DFT results

A15 vanadium-gallium (100) surface, terminated by half a plane of V, with V₂Ga beneath | r²SCAN | outward relaxation of surface V atoms relative to the slab center -0.04 Å
tetragonal W₂Ga₅ (110) surface (P4/mbm), WGa₂-terminated, with 2 Ga beneath | r²SCAN | outward relaxation of surface W atoms relative to the slab center -0.23 Å | outward relaxation of surface Ga atoms relative to the slab center 0.19 Å
orthorhombic YCuO₃ (100) surface (Pbcm), YO₂-terminated, with O beneath | r²SCAN | outward relaxation of surface O atoms relative to the slab center -0.04 Å | outward relaxation of surface Y atoms relative to the slab center -0.23 Å
triclinic CrVMoO₇ (011) surface (P1̄), O-terminated, with O, V and O beneath | r2SCAN+U | outward relaxation of surface O atoms relative to the slab center 0.23 Å